Task: estimate the rev-vdW-DF2 result for CH3CH(CH3)NCHCNC(CH2)CH3 adsorbed on Si-terminated NiSi2(111).
Answer: d(C_ads–Si_surf), shortest 1.93 Å, d(C_ads–Ni_surf), shortest 2.21 Å, d(N_ads–Si_surf), shortest 1.82 Å, longest intra-adsorbate C-C bond length 1.53 Å and longest C-N bond length in the adsorbate 1.49 Å

Task: estimate the optB88-vdW//r2SCAN+rVV10 result for HfCl4 adsorbed on a full inhibitor layer of benzenethiol (bound by PhSH → C6H5S* + ½ H2; 5.4 per nm²) on pristine Cu(111) (supercell area of 1.48 nm²) (remark: not checked against measurements).
Answer: adsorption energy for molecular (undissociated) adsorption, negative if favorable -0.49 eV

Q: What does RPBE on rescaled r2SCAN geometries give for a free-standing 3.02 nm thick (0001) film of MoP (P-6m2) (19 atomic layers, both faces Mo-terminated) (remark: not checked against measurements)?
A: The formation energy per atom relative to the bulk compound at 0 K (chemical potential of excess atoms taken from molybdenum metal) is 0.176 eV atom⁻¹ and the excess energy normalised by nominal surface area (T = 0 K, extra atoms referred to molybdenum metal) is 2.92 J/m^2.

Task: estimate the r2SCAN+rVV10 result for one Cl2 molecule in amorphous sp²-BN (at rest in the lowest-energy site of one cell, centered 2.63 Å from the nearest atom of the pristine glass, shortest contact Cl–N 2.25 Å) (remark: the glass is a bond-switching model; for the intact gas, which may also react with the glass).
Answer: ω_harm of the guest (highest mode, fixed host) 370 1/cm, 2nd highest harmonic eigenfrequency of the guest with the glass immobilised 230 1/cm, 3rd highest guest harmonic frequency in the frozen-host approximation 190 1/cm, harmonic wavenumber ν̃ of the 4th highest guest mode in a rigid glass matrix 160 1/cm, harmonic wavenumber ν̃ of the 5th highest guest mode in a rigid glass matrix 150 1/cm and harmonic wavenumber ν̃ of the 6th highest guest mode in a rigid glass matrix 100 1/cm

Task: estimate the r2SCAN meta-GGA result for an In atom (bonded to 6 O; 3.01 Å from the defect) at interstitial H (charge -1; as H on metal; nearest metals Zn at 1.6 Å, Ga at 1.9 Å, Zn at 2.3 Å, Ga at 2.8 Å and Ga at 3.0 Å) in amorphous InGaZnO_x (In/Ga/Zn molar ratio 2/3/1) (remark: not checked against measurements; a learned potential made the glass; usually not the lowest form at this charge; without the cell's charged background, about 0.2 eV higher per unit of positive charge; with the core hole its sign may differ).
Answer: initial-state contribution to the In 1s binding energy shift from the average over In atoms in the defect-free film -0.22 eV and In 1s binding energy shift in the initial-state approximation, relative to the same atom without the defect 0.10 eV

Q: What does harmonic transition-state theory on r2SCAN+rVV10//rev-vdW-DF2 give for CCN(ads) → C2(ads) + N(ads) on Si-terminated tetragonal MoSi2(112) (remark: the same calculation in rev-vdW-DF2 missed its lab check on barriers; the surface itself rearranges; a much lower path may exist)?
A: The common logarithm of the rate constant of the back reaction in s⁻¹ per site, at 300 °C and unit coverages is 0.7.

Task: estimate the RPBE//rev-vdW-DF2 result for COOH adsorbed on Si-terminated PtSi(011) (axes b < a < c) (remark: the same calculation in rev-vdW-DF2 missed its lab check).
Answer: formation energy taking H2O(g), CH4(g) and H2(g) as reference states 1.92 eV

Q: What does HISS give for Cl_O in amorphous In-Zn oxide (In:Zn = 5:1) (n-type limit (EF at the CBM), chemical potentials set by ½Cl2 and ½O2, original first shell of the O site: Zn at 1.93 Å, In at 2.10 and 2.14 Å) (remark: a learned potential made the glass; not checked against measurements; one site in one model)?
A: The defect formation energy, q = +1 is 0.76 eV.

Q: What does HSE06 ΔSCF on r2SCAN+rVV10 geometries give for a surface N atom (bonded to 4 Ga; 2.8 Å below the surface's top heavy atom; one of 12 alike) of Cl/GaN(0001) at θ = 0.75 Cl per surface Ga (remark: its lab check passed, but had no case like this; the slab has an unscreened polarization field)?
A: The N 1s core ionization energy (vacuum-level reference, calibrated using one measured peak) is 403.58 eV.

Q: What does harmonic transition-state theory on r2SCAN+rVV10//rev-vdW-DF2 give for the reaction SiCl3* → SiCl2* + Cl* on Si-terminated ZrSi2(021) (axes c < a < b) (remark: the same calculation in rev-vdW-DF2 missed its lab check on barriers; the barrier may be too low, as DFT didn't follow the whole path)?
A: The log10 of the forward rate coefficient in s⁻¹ at 200 °C is 7.1, the log10 of the forward rate coefficient in s⁻¹ at 300 °C is 8.0, the log10 of the forward rate coefficient in s⁻¹ at 400 °C is 8.6 and the common logarithm of the rate constant of the back reaction in s⁻¹ per site, at 300 °C and unit coverages is 1.7.

Q: What does r2SCAN+rVV10 give for a (110)-oriented TiO2/SnO2 superlattice in the rutile structure (periodic 2/1 stack of cation planes, vanishing stress tensor, sp. gr. P2/m) (remark: not checked against measurements; the rutile cell can't hold a distortion that may lower it)?
A: The average Ti–ligand bond length is 1.956 Å, the shortest Ti–ligand distance is 1.843 Å, the effective coordination number (ECoN) of Ti is 5.6, the maximum deviation of titanium from its ideal crystallographic position is 0.19 Å, the average Sn–ligand bond length is 2.027 Å and the shortest Sn–ligand distance is 2.006 Å.

Task: estimate the r2SCAN meta-GGA result for the O-site F dopant in low-density a-InGaZnO4 (5.53 g/cc) (O site originally coordinated by Ga (1.86 Å), Zn (1.96 Å) and In (2.11 Å), EF at the CBM, referenced to ½F2 and ½O2) (remark: a learned potential made the glass; not checked against measurements; one site in one model; in a larger cell the conduction band may take its electrons; includes a lasting rearrangement of the glass).
Answer: defect formation energy, q = -1 -0.29 eV

Q: What does PBEsol + dilute-defect thermodynamics give for Ni5Al3 (Cmmm) (0.2 at.% excess Ni, with the a axis shorter than b) (remark: the same calculation in r2SCAN missed its lab check on diffusion in compounds)?
A: The effective activation energy for diffusion via Al vacancies along the b axis at 300 °C (formation + migration) is 3.38 eV, the effective activation energy for diffusion via Ni vacancies along the b axis at 300 °C (formation + migration) is 2.57 eV and the Ea^eff (Ni_i, b axis, 300 °C), formation + migration is 3.98 eV.

Q: What does r2SCAN+rVV10 give for Zr adatom on freestanding N-doped divacancy graphene with 4 N atoms substituted at the vacancy edge (remark: not checked against measurements; leaving the opening costs more)?
A: The activation energy for penetration of the sheet from the site where it lands is 1.46 eV.

Task: estimate the PBE0-D3(BJ) on r2SCAN+rVV10 geometries result for the reaction Si-H + HF → Si-F + H2 of one molecule with one Si-H bond in amorphous hydrogenated silicon carbonitride (a-SiCN:H) containing 39 at.% hydrogen (Si36N22C28H54 model) (at a 1.5 Å scissile bond chosen as representative, where the attacked silicon has 1 H, 1 N and 2 C ligands and the leaving hydrogen binds 1 Si) (remark: barely checked against measurements; the glass is a bond-switching model; probably about 0.2 eV too low, to judge by coupled cluster on molecules).
Answer: energy of the transition state with respect to the separated reactants (free molecule and glass) 1.22 eV and ETS − E(lowest state of the molecule beside the bond) 1.52 eV

Task: estimate the rev-vdW-DF2 result for the loss of C2H5* from Zn(C2H5)* to leave Zn* on the Ir(111) facet (remark: this method puts whole depositions too far uphill).
Answer: reaction energy with each species adsorbed separately -0.23 eV

Q: What does r2SCAN+rVV10 give for hydroxylated bixbyite In2O3(111), with 3.4 bridging OH per nm², after adsorbing 4.5 HF per nm² (1.78 nm² cell) (remark: a rebuilt layer, which a real surface needn't reach)?
A: The mean net atomic charge (Bader) of added H with 1 O neighbors is 0.63 e and the average H-O distance for added H with 1 bonded O neighbors is 0.979 Å.

Q: What does HSE06 ΔSCF on r2SCAN+rVV10 geometries give for an Al atom (bonded to 3 C) of gaseous triisobutylaluminium (Al(iBu)3) (molecule in isolation) (remark: its lab check passed, but lacked some of these elements; its calibration, in a metal, may not carry over)?
A: The Al 2p3/2 core ionization energy (vacuum-level reference, calibrated using one measured peak) is 78.65 eV.

Q: What does transition-state theory on HSE06-D3(BJ)//r2SCAN+rVV10 give for the reaction O-H* + HfCpCl3 → O-Hf(C5H5)Cl2* + HCl (HfCpCl3 = trichloro(cyclopentadienyl)hafnium) at a full inhibitor layer of bis(dimethylamino)dimethylsilane (bound by SiMe2(NMe2)2 + H* → SiC4H12N* + C2H7N; 2.1 per nm²), less one molecule per cell, on amorphous SiO2 with 4.1 OH per nm² (1.45 nm² cell, gas at 10 Pa) (remark: not checked against measurements; one patch of a glass that a learned potential made; the reference layer relaxed to a lower form; the slab has a lower form; with estimated vibrations)?
A: The log10(r_net / s⁻¹) per site at 150 °C, competing reactions neglected is 0.6, the log10(r_net / s⁻¹) per site at 250 °C, competing reactions neglected is 0.2 and the log10(r_net / s⁻¹) per site at 350 °C, competing reactions neglected is 0.0.

Q: What does PBE0-D3(BJ) give for the gas-phase reaction Ni(CH2CHCH2)2 → Ni(CH2CHCH2) + CH2CHCH2 (remark: not checked against measurements)?
A: The ΔHr(T = 298 K) is 320.0 kJ/mol and the entropy change of the reaction at 298 K and 1 bar is 202 J/(mol K).

Q: What does rev-vdW-DF2//r2SCAN+rVV10 give for tetrakis(ethylmethylamido)hafnium adsorbed on a full inhibitor layer of (dimethylamino)trimethylsilane (bound by SiMe3(NMe2) + H* → SiC3H9* + C2H7N; 2.5 per nm²) on a-HfO2 slab with 6.7 surface OH per nm² (supercell area of 1.19 nm²) (remark: not checked against measurements; one patch of a glass that a learned potential made)?
A: The adsorption energy for molecular (undissociated) adsorption, negative if favorable is -0.81 eV.

Q: What does RPBE on r2SCAN+rVV10 geometries give for a single Pb atom on free-standing graphene with a double vacancy in its 555-777 reconstruction (remark: not checked against measurements)?
A: The activation energy for penetration of the sheet from the site where it lands is 8.74 eV.

Q: What does r2SCAN meta-GGA give for a-In-Ga-Zn-O (In:Ga:Zn = 1:1:2) containing an Cl_i defect (at a site where it rests at charge -1 as a chloride ion, with Cl bonded to Zn at 2.46 Å, Zn at 2.56 Å, Zn at 2.61 Å, In at 2.72 Å, Fermi level at the conduction band minimum, against ½Cl2) (remark: a learned potential made the glass; not checked against measurements; one site in one model)?
A: The defect formation energy, q = -1 is -0.94 eV.

Q: What does ωB97M-V/SMD//B3LYP-D4 with no outer waters give for aqueous Br⁻ (singlet)?
A: The most negative donor-atom IAO charge is -1 e.